Computed values

tetragonal Pt2TiY [P4/mmm], keeping the YHfPt2 lattice; PBEsol; K0 104 GPa
hexagonal W2Zr [P6_3/mmc]; HSE06; density of states N(E) averaged over approximately EF ± 0.4 eV 0.378 states/eV per atom; polycrystalline shear modulus in the Voigt-Reuss-Hill approximation 96.86 GPa; Young's modulus (Voigt–Reuss–Hill average) 254.7 GPa; elastic stiffness constant C11 380.5 GPa; elastic stiffness constant C12 157.2 GPa; elastic stiffness constant C13 156.5 GPa
monoclinic GaAl2InP3Sb [Pm]; r2SCAN; calculated band gap 0.63 eV
Zr5Cu3 [P4/mmm], +1.5% biaxial strain in the (001) plane; LDA; density of states N(E) averaged over approximately EF ± 0.2 eV 0.885 states/eV per atom